Within r²SCAN+SOC, KCaAlTe3 (Cmcm) is found to have a spin splitting ΔE_VB of 0.00 meV, a valence-band spin-splitting constant of 0.00 eV Å, a conduction-electron spin splitting of 0.00 meV and a spin-splitting parameter α of the conduction band of 0.00 eV Å.
Within r²SCAN+SOC, GaAlO3 (Pna2_1) is found to have a spin splitting ΔE_VB of 0.00 meV and a conduction-electron spin splitting of 0.00 meV.